NbTiGe (space group P-62m), neutral V_Ge defect (9-fold site), 27-atom cell, from the pure elements by DFT-HSE06 (remark: doubtful: it includes the strain energy of another functional's geometry) → formation energy 3.4 eV
Pb7S2Te5 (space group P-1), In_Pb defect (next to 3 S and 3 Te), 1 in 14 by PET-MAD-S 1.6 (machine-learned potential) → substitution energy 0.3 eV